CdF2(110) [Fm-3m] with a PdCu3(110) [Pm-3m] overlayer was studied in r²SCAN+rVV10, where its smallest cross-interface atomic separation equals 2.02 Å and its potential step due to the interface dipole equals 0.31 eV.